{"compound": "Ce3Pr5N8", "space_group": "R-3m", "method": "DFT (r2SCAN)", "energy of formation [eV/atom]": -1.59}